First-principles data

| formula | symmetry | method | result |
|---|---|---|---|
| cubic Na2SiH6 | Fm-3m, #225 | r²SCAN with spin–orbit coupling | spin-splitting energy ΔE (VB) 0.00 meV; valence-band spin-splitting coefficient α 0.00 eV Å; conduction band spin-splitting energy 0.00 meV; conduction-band spin-splitting constant α 0.00 eV Å |
| InGa2Te3 | C2/m | r²SCAN with spin–orbit coupling | spin-splitting energy ΔE (VB) 0.00 meV; valence-band spin-splitting coefficient α 0.00 eV Å; conduction band spin-splitting energy 0.00 meV; conduction-band spin-splitting constant α 0.00 eV Å |
| ferroelectric lithium tantalate | - | r²SCAN with spin–orbit coupling | spin-splitting energy ΔE (VB) 2 meV; conduction band spin-splitting energy 18 meV; conduction-band spin-splitting constant α 0.31 eV Å |
| cubic AgBi5S8 | F-43m, #216 | r²SCAN with spin–orbit coupling | spin-splitting energy ΔE (VB) 7 meV; conduction band spin-splitting energy 0.00 meV |
| Pb3O2(CO3) | Pnma | r²SCAN with spin–orbit coupling | spin-splitting energy ΔE (VB) 0.00 meV; valence-band spin-splitting coefficient α 0.00 eV Å; conduction band spin-splitting energy 0.00 meV; conduction-band spin-splitting constant α 0.00 eV Å |
| RbLaPd2H6 | C2/c | r²SCAN with spin–orbit coupling | spin-splitting energy ΔE (VB) 0.00 meV; valence-band spin-splitting coefficient α 0.00 eV Å; conduction band spin-splitting energy 0.00 meV; conduction-band spin-splitting constant α 0.00 eV Å |
| orthorhombic K2Pd3Se4 | Fddd, #70 | r²SCAN with spin–orbit coupling | spin-splitting energy ΔE (VB) 0.00 meV; valence-band spin-splitting coefficient α 0.00 eV Å; conduction band spin-splitting energy 0.00 meV; conduction-band spin-splitting constant α 0.00 eV Å |
| orthorhombic CsAu2As | Cmcm, #63 | r²SCAN with spin–orbit coupling | spin-splitting energy ΔE (VB) 0.00 meV; valence-band spin-splitting coefficient α 0.00 eV Å; conduction band spin-splitting energy 0.00 meV; conduction-band spin-splitting constant α 0.00 eV Å |
| tetragonal LiZnInF6 | P42nm, #102 | r²SCAN with spin–orbit coupling | spin-splitting energy ΔE (VB) 1 meV; conduction band spin-splitting energy 0.00 meV |
| monoclinic K2PbIn2O6 | C2/m, #12 | r²SCAN with spin–orbit coupling | spin-splitting energy ΔE (VB) 0.00 meV; valence-band spin-splitting coefficient α 0.00 eV Å; conduction band spin-splitting energy 0.00 meV; conduction-band spin-splitting constant α 0.00 eV Å |
| orthorhombic Na2AgAlP2 | Ibam, #72 | r²SCAN with spin–orbit coupling | spin-splitting energy ΔE (VB) 0.00 meV; valence-band spin-splitting coefficient α 0.00 eV Å; conduction band spin-splitting energy 0.00 meV; conduction-band spin-splitting constant α 0.00 eV Å |
| triclinic C14H18Br2I2N2 | P-1, #2 | r²SCAN with spin–orbit coupling | spin-splitting energy ΔE (VB) 0.00 meV; valence-band spin-splitting coefficient α 0.00 eV Å; conduction band spin-splitting energy 0.00 meV; conduction-band spin-splitting constant α 0.00 eV Å |
| C12H26O2 | P21/c | r²SCAN with spin–orbit coupling | spin-splitting energy ΔE (VB) 0.00 meV; valence-band spin-splitting coefficient α 0.00 eV Å; conduction band spin-splitting energy 0.00 meV; conduction-band spin-splitting constant α 0.00 eV Å |
| monoclinic SbO2F | Cc, #9 | r²SCAN with spin–orbit coupling | spin-splitting energy ΔE (VB) 4 meV; conduction band spin-splitting energy 0.00 meV |
| Sr2CaWO6 | C2/m | r²SCAN with spin–orbit coupling | spin-splitting energy ΔE (VB) 0.00 meV; valence-band spin-splitting coefficient α 0.00 eV Å; conduction band spin-splitting energy 0.00 meV; conduction-band spin-splitting constant α 0.00 eV Å |
| calcite-type strontium carbonate | - | r²SCAN with spin–orbit coupling | spin-splitting energy ΔE (VB) 0.00 meV; valence-band spin-splitting coefficient α 0.00 eV Å; conduction band spin-splitting energy 0.00 meV; conduction-band spin-splitting constant α 0.00 eV Å |
| triclinic C20H28Ag2N4O10S2 | P-1, #2 | r²SCAN with spin–orbit coupling | spin-splitting energy ΔE (VB) 0.00 meV; valence-band spin-splitting coefficient α 0.00 eV Å; conduction band spin-splitting energy 0.00 meV; conduction-band spin-splitting constant α 0.00 eV Å |
| triclinic NaAlSn2F8 | P-1, #2 | r²SCAN with spin–orbit coupling | spin-splitting energy ΔE (VB) 0.00 meV; valence-band spin-splitting coefficient α 0.00 eV Å; conduction band spin-splitting energy 0.00 meV; conduction-band spin-splitting constant α 0.00 eV Å |
| tetragonal Rb2AgBrCl6 | I4/mmm, #139 | r²SCAN with spin–orbit coupling | spin-splitting energy ΔE (VB) 0.00 meV; valence-band spin-splitting coefficient α 0.00 eV Å; conduction band spin-splitting energy 0.00 meV; conduction-band spin-splitting constant α 0.00 eV Å |
| tetragonal Cs4HTeI | I4mm, #107 | r²SCAN with spin–orbit coupling | spin-splitting energy ΔE (VB) 0.00 meV; conduction band spin-splitting energy 0.00 meV |
| tetragonal BaCu2S2 | - | r²SCAN with spin–orbit coupling | spin-splitting energy ΔE (VB) 0.00 meV; valence-band spin-splitting coefficient α 0.00 eV Å; conduction band spin-splitting energy 0.00 meV; conduction-band spin-splitting constant α 0.00 eV Å |
| monoclinic Cs2MgBr4 | P21/m, #11 | r²SCAN with spin–orbit coupling | spin-splitting energy ΔE (VB) 0.00 meV; valence-band spin-splitting coefficient α 0.00 eV Å; conduction band spin-splitting energy 0.00 meV; conduction-band spin-splitting constant α 0.00 eV Å |
| monoclinic yttrium oxyhydroxide | - | r²SCAN with spin–orbit coupling | spin-splitting energy ΔE (VB) 0.00 meV; valence-band spin-splitting coefficient α 0.00 eV Å; conduction band spin-splitting energy 0.00 meV; conduction-band spin-splitting constant α 0.00 eV Å |
| C9H19NO7 | P1 | r²SCAN with spin–orbit coupling | spin-splitting energy ΔE (VB) 0.00 meV; conduction band spin-splitting energy 0.00 meV |
| cubic Cs2SrCaCl6 | Fm-3m, #225 | r²SCAN with spin–orbit coupling | spin-splitting energy ΔE (VB) 0.00 meV; valence-band spin-splitting coefficient α 0.00 eV Å; conduction band spin-splitting energy 0.00 meV; conduction-band spin-splitting constant α 0.00 eV Å |
| Cs2TeBr4Cl2 | I4/mmm | r²SCAN with spin–orbit coupling | spin-splitting energy ΔE (VB) 0.00 meV; valence-band spin-splitting coefficient α 0.00 eV Å; conduction band spin-splitting energy 0.00 meV; conduction-band spin-splitting constant α 0.00 eV Å |
| rhombohedral RbInAl2Br8 | R-3, #148 | r²SCAN with spin–orbit coupling | spin-splitting energy ΔE (VB) 0.00 meV; valence-band spin-splitting coefficient α 0.00 eV Å; conduction band spin-splitting energy 0.00 meV; conduction-band spin-splitting constant α 0.00 eV Å |
| monoclinic CsRb2Pb2Br7 | C2/m, #12 | r²SCAN with spin–orbit coupling | spin-splitting energy ΔE (VB) 0.00 meV; valence-band spin-splitting coefficient α 0.00 eV Å; conduction band spin-splitting energy 0.00 meV; conduction-band spin-splitting constant α 0.00 eV Å |
| La3ScSe6 | Cmc21 | r²SCAN with spin–orbit coupling | spin-splitting energy ΔE (VB) 12 meV; valence-band spin-splitting coefficient α 0.10 eV Å; conduction band spin-splitting energy 4 meV |
| trigonal barium antimonate (BaSb2O6) | P-31m, #162 | r²SCAN with spin–orbit coupling | spin-splitting energy ΔE (VB) 0.00 meV; valence-band spin-splitting coefficient α 0.00 eV Å; conduction band spin-splitting energy 0.00 meV; conduction-band spin-splitting constant α 0.00 eV Å |
| trigonal SrCa2O3 | P-3m1, #164 | r²SCAN with spin–orbit coupling | spin-splitting energy ΔE (VB) 0.00 meV; valence-band spin-splitting coefficient α 0.00 eV Å; conduction band spin-splitting energy 0.00 meV; conduction-band spin-splitting constant α 0.00 eV Å |
| monoclinic C10H16CuIN4S2 | C2/c, #15 | r²SCAN with spin–orbit coupling | spin-splitting energy ΔE (VB) 0.00 meV; valence-band spin-splitting coefficient α 0.00 eV Å; conduction band spin-splitting energy 0.00 meV; conduction-band spin-splitting constant α 0.00 eV Å |